Calculated properties

crystal  symmetry  system  theory  result
VReS4  #8  under an applied pressure of 4 GPa  LDA  density of states within about 0.2 eV of the Fermi level 0.394 states/eV per atom
AlSb  Cmcm  -  SG4  density of states within about 0.2 eV of the Fermi level 0.321 states/eV per atom; mean Fermi velocity 8.979 10⁵ m/s
indium bismuthide  #129  biaxially strained by +1.5% in the (100) plane  WC  density of states within about 0.2 eV of the Fermi level 0.283 states/eV per atom; mean Fermi velocity 6.597 10⁵ m/s
URhSi5  #123  -  LDA  density of states within about 0.2 eV of the Fermi level 0.852 states/eV per atom
Ti2Mn2Rh2AlGe  #115  -  HSE06  density of states within about 0.2 eV of the Fermi level 0.269 states/eV per atom; spin polarisation near the Fermi level -97.56 %; largest spin moment on one atom 0.965 μB
WAs2  C2/m  -  OFR2  density of states within about 0.2 eV of the Fermi level 0.388 states/eV per atom
V2Cu  #69  biaxially strained by +1.6% in the (001) plane  TPSS  density of states within about 0.2 eV of the Fermi level 0.871 states/eV per atom; mean Fermi velocity 3.300 10⁵ m/s
Ag3Sn  #194  -  PBEsol  density of states within about 0.2 eV of the Fermi level 0.271 states/eV per atom
Ir3AgCu4  #8  -  GAM  density of states within about 0.2 eV of the Fermi level 1.089 states/eV per atom
TaCo  #11  -  r2SCAN  density of states within about 0.2 eV of the Fermi level 0.417 states/eV per atom; mean Fermi velocity 2.996 10⁵ m/s; shear modulus (Hill average) 101.8 GPa; Young's modulus (Hill average) 268.6 GPa; Poisson's ratio (Hill average) 0.319; longitudinal speed of sound in a polycrystal 5.206 km/s
HfNi3Si4  Pm  -1.5% biaxial strain in the (010) plane  HSE06  density of states within about 0.2 eV of the Fermi level 0.275 states/eV per atom
ScRhGeAl4  #123  -  PBEsol  density of states within about 0.2 eV of the Fermi level 0.341 states/eV per atom; shear modulus (Hill average) 54.11 GPa; Young's modulus (Hill average) 138.8 GPa; elastic constant C11 200.4 GPa; elastic constant C12 50.00 GPa; elastic constant C13 64.15 GPa
Ta2Ru5Co  P4/mmm  +3% biaxial strain in the (100) plane  r2SCAN  density of states within about 0.2 eV of the Fermi level 1.106 states/eV per atom; energy relative to the unstrained cell 25.30 meV/atom; mean in-plane stress, positive in tension 9.115 GPa
GaIn3N2Sb2  #6  -  r2SCAN+rVV10  density of states within about 0.2 eV of the Fermi level 0.264 states/eV per atom
NiB4  #166  biaxially strained by -0.8% in the (0001) plane  HSE06  density of states within about 0.2 eV of the Fermi level 0.098 states/eV per atom; energy relative to the unstrained cell 1.282 meV/atom; mean in-plane stress, positive in tension -3.439 GPa
rocksalt aluminum phosphide  -  -  LDA  density of states within about 0.2 eV of the Fermi level 0.342 states/eV per atom; mean Fermi velocity 6.644 10⁵ m/s
AsS2  #166  -  LDA  density of states within about 0.2 eV of the Fermi level 0.501 states/eV per atom
Ca5PdAg4  #123  -  MS-B86bl  density of states within about 0.2 eV of the Fermi level 0.572 states/eV per atom
Nb2Mo5  C2/m  -  r2SCAN  density of states within about 0.2 eV of the Fermi level 0.497 states/eV per atom
Pt3Co5Pd2  #156  constrained to the Fe3Co5Pd2 lattice  mTASK  density of states within about 0.2 eV of the Fermi level 0.738 states/eV per atom; spin polarisation near the Fermi level -65.45 %; largest spin moment on one atom 2.274 μB
Ta2MnIn  P4/mmm  -  AM05  density of states within about 0.2 eV of the Fermi level 0.694 states/eV per atom; elastic constant C11 371.3 GPa; elastic constant C12 87.58 GPa; elastic constant C13 103.3 GPa; elastic constant C33 260.8 GPa; Poisson's ratio (Hill average) 0.316
LaYAl2  #38  -  LDA  density of states within about 0.2 eV of the Fermi level 1.066 states/eV per atom; mean Fermi velocity 2.729 10⁵ m/s
Ta4Os  #87  -  r2SCAN  density of states within about 0.2 eV of the Fermi level 0.551 states/eV per atom; shear modulus (Hill average) 93.13 GPa; Young's modulus (Hill average) 247.6 GPa; elastic constant C11 345.1 GPa; elastic constant C12 172.4 GPa; elastic constant C13 192.3 GPa
TaMo2B2  #127  (001) in-plane biaxial strain of +2.4%, no out-of-plane cell relaxation  r2SCAN+SOC  density of states within about 0.2 eV of the Fermi level 0.497 states/eV per atom; energy relative to the unstrained cell 29.07 meV/atom; mean in-plane stress, positive in tension 15.53 GPa